{"compound": "Sc6Ru4FeCo", "space_group": "P4/mmm", "system": "1 + 1 superlattice", "method": "HSE", "remark": "doubtful: it includes the strain energy of another functional's geometry", "enthalpy of formation [eV atom⁻¹]": -0.55}
{"compound": "Zr2MnZn", "space_group": "P4/mmm, #123", "method": "r²SCAN", "enthalpy of formation [eV atom⁻¹]": -0.13}
{"compound": "AgGa3As2Se2", "space_group": "P-4m2, #115", "method": "PET-MAD-S 1.6 (machine-learned potential)", "enthalpy of formation [eV atom⁻¹]": -0.48}
{"compound": "InAl2NP2", "space_group": "P3m1, #156", "method": "GGA-PBEsol", "enthalpy of formation [eV atom⁻¹]": -0.43}
{"compound": "Ir3Au2", "space_group": "R-3m", "method": "r²SCAN", "enthalpy of formation [eV atom⁻¹]": 0.29}
{"compound": "ZrV2Mn", "space_group": "P4/mmm, #123", "method": "GGA-PBEsol", "enthalpy of formation [eV atom⁻¹]": -0.01}
{"compound": "Pt2CuIn", "space_group": "I4/mmm, #139", "method": "TPSS", "remark": "doubtful: it includes the strain energy of another functional's geometry", "enthalpy of formation [eV atom⁻¹]": -0.39}
{"compound": "ordered CoTe0.5Se0.5S", "space_group": "P21, #4", "system": "(2,2) superlattice", "method": "GGA-PBEsol", "enthalpy of formation [eV atom⁻¹]": -0.36}
{"compound": "Ni3GeTe2", "system": "two-dimensional crystal", "method": "PET-OMat-S (machine-learned potential)", "remark": "doubtful: it includes the strain energy of another functional's geometry", "enthalpy of formation [eV atom⁻¹]": -0.26}
{"compound": "AlAs", "space_group": "P42/mnm, #136", "measured": "AlAs (F-43m): formation enthalpy -116.3 kJ/mol (298.15 K)", "method": "GGA-PBEsol", "enthalpy of formation [eV atom⁻¹]": -0.36}
{"compound": "BaPbZn2Sb2F2", "space_group": "P21/m, #11", "system": "(2,2) superlattice", "method": "GGA-PBEsol", "enthalpy of formation [eV atom⁻¹]": -1.30}
{"compound": "RhLi2Ga", "space_group": "P21/m", "method": "r²SCAN", "enthalpy of formation [eV atom⁻¹]": -0.46}
{"compound": "AgAuSnO2", "space_group": "C2/c, #15", "method": "SevenNet-l3i5 (machine-learned potential)", "enthalpy of formation [eV atom⁻¹]": -0.56}
{"compound": "Ni2Ga2Al", "space_group": "P-3m1, #164", "method": "r²SCAN-L", "remark": "doubtful: it includes the strain energy of another functional's geometry", "enthalpy of formation [eV atom⁻¹]": -0.49}
{"compound": "GeSnC", "space_group": "I41md, #109", "method": "MACE-MPA-0 (machine-learned potential)", "enthalpy of formation [eV atom⁻¹]": 0.61}
{"compound": "Zr6Al2BC", "space_group": "Fm-3m, #225", "system": "(1,1) superlattice", "method": "HSE", "remark": "doubtful: it includes the strain energy of another functional's geometry", "enthalpy of formation [eV atom⁻¹]": -0.55}
{"compound": "Fe4Pt6CoNi", "space_group": "P4/mmm", "system": "2 + 2 superlattice", "method": "GGA-PBEsol", "enthalpy of formation [eV atom⁻¹]": -0.16}
{"compound": "B4SbAsP2", "space_group": "Pm", "system": "2 + 2 superlattice", "method": "MS2", "remark": "doubtful: it includes the strain energy of another functional's geometry", "enthalpy of formation [eV atom⁻¹]": -0.14}
{"compound": "Ta4W2TiAl", "space_group": "P4/mmm, #123", "system": "(1,1) superlattice", "method": "r²SCAN", "enthalpy of formation [eV atom⁻¹]": -0.08}
{"compound": "Au2In3", "space_group": "P-3m1, #164", "method": "RPA@r²SCAN", "enthalpy of formation [eV atom⁻¹]": -0.17}
{"compound": "YSn", "space_group": "Cmcm, #63", "method": "GGA-PBEsol", "enthalpy of formation [eV atom⁻¹]": -0.85}
{"compound": "SnAt2", "system": "two-dimensional crystal", "method": "LDA", "enthalpy of formation [eV atom⁻¹]": -0.49}
{"compound": "TaNbS", "space_group": "P4mm, #99", "system": "(1,1) superlattice", "method": "LDA", "remark": "doubtful: it includes the strain energy of another functional's geometry", "enthalpy of formation [eV atom⁻¹]": -0.79}
{"compound": "LaCuHgAu", "space_group": "C2/m, #12", "system": "(2,2) superlattice", "method": "r²SCAN", "enthalpy of formation [eV atom⁻¹]": -0.44}
{"compound": "BaCo3Pb2", "space_group": "P6/mmm, #191", "method": "HSE", "remark": "doubtful: the cell isn't fully relaxed", "enthalpy of formation [eV atom⁻¹]": 0.07}
{"compound": "Ti4WRu3", "space_group": "P4/mmm, #123", "method": "r²SCAN+SOC", "enthalpy of formation [eV atom⁻¹]": -0.62}
{"compound": "BaZnSbF", "space_group": "P4/nmm, #129", "method": "r²SCAN", "enthalpy of formation [eV atom⁻¹]": -2.02}
{"compound": "Sr2La2LiCuS2Te4", "space_group": "Amm2, #38", "system": "(1,1) superlattice", "method": "r²SCAN", "enthalpy of formation [eV atom⁻¹]": -1.75}
{"compound": "CaTlSCl", "system": "sheet", "method": "LAK", "remark": "doubtful: it includes the strain energy of another functional's geometry", "enthalpy of formation [eV atom⁻¹]": -1.82}
{"compound": "LuHBr2", "space_group": "P63/mmc, #194", "method": "r²SCAN+D3(BJ)", "enthalpy of formation [eV atom⁻¹]": -1.82}
{"compound": "LaCoGe2Si", "space_group": "I4mm, #107", "method": "WC", "remark": "doubtful: it includes the strain energy of another functional's geometry", "enthalpy of formation [eV atom⁻¹]": -0.69}
{"compound": "ordered CsZnAs0.5P0.5", "space_group": "P-3m1, #164", "system": "(2,2) superlattice", "method": "PET-OMAD-S (machine-learned potential)", "enthalpy of formation [eV atom⁻¹]": -0.41}